gas-phase dissociative ionization e⁻ + SnMeI2 → SnI2 + CH3⁺ + 2 e⁻ / ωB97M-V//ωB97X-D3(BJ) (remark: not checked against measurements) / minimum energy thermochemically required for the reaction at 0 K 10.88 eV